When a two-dimensional crystal of B2PN is calculated with DFT (PBE), the mean in-plane Young's modulus of the sheet is 175.6 N/m.
When Ti incorporated on the In sublattice (Ti(In)) in InLiRbCsCl6 [F-43m] (1-in-4 replacement) is calculated with DFT (PBE) (remark: doubtful), the net spin moment of the cell is 1 μB.
We ran rev-vdW-DF2 on CdI2-type MnI2 (remark: not the ground state) and found that its volume is 32.9 Å³/atom.
We ran optB88-vdW on TiZr2N3 [P2/m] and found that its density of states within about 0.4 eV of the Fermi level is 0.394 states/eV per atom.